We ran r²SCAN on HSE06 geometries on La replacing Hf neighboring W replacing Hf (La$_{Hf}$–W$_{Hf}$) in ordered Hf$_{0.5}$Zr$_{0.5}$O$_{2}$ in Pc, no. 7 (polar orthorhombic phase, Hf and Zr in alternate (001) planes, charge -1, spin 1, about C1 symmetry, nucleus: O with 2 Zr at 2.08 to 2.34 Å, 1 W at 2.12 Å, 1 Hf at 2.21 Å and 1 O at 2.39 Å, 2.12 Å from the atom with the most spin) and found that its ¹⁷O quadrupole coupling constant is -2.89 MHz and its net spin within the atom's Voronoi cell is 0.049 electrons. We ran r²SCAN on HSE06 geometries on Mg replacing Ti neighboring Mg replacing Ti (Mg$_{Ti}$–Mg$_{Ti}$) in rutile (titanium dioxide) (charge -1, spin 1/2, about C1 symmetry, nucleus: O with 3 Ti at 1.90 to 2.01 Å, 2.53 Å from the atom with the most spin) (remark: this charge is never the stable one; the sign means little, as η is near 1) and found that its ¹⁷O quadrupole coupling constant is 1.51 MHz. We ran r²SCAN on HSE06 geometries on Nb replacing Zr neighboring a vacant O site (Nb$_{Zr}$–Va$_{O}$) in m-zirconia (charge 0, spin 1/2, on the O site with 4 Zr at a mean 2.21 Å, about C1 symmetry, nucleus: O with 1 Nb at 2.04 Å and 2 Zr at 2.07 to 2.14 Å, 2.04 Å from the atom with the most spin) (remark: the sign means little, as η is near 1) and found that its ¹⁷O quadrupole coupling constant is -1.38 MHz. We ran r²SCAN on HSE06 geometries on Ca replacing Al (Ca$_{Al}$) in corundum (alumina) (charge +1, spin 1, about C1 symmetry, nucleus: O with 3 Al at 1.86 to 1.95 Å, 1 O at 2.14 Å and 1 Ca at 2.16 Å, 2.14 Å from the atom with the most spin) and found that its ¹⁷O quadrupole coupling constant is -5.94 MHz and its net spin within the atom's Voronoi cell is 0.406 electrons.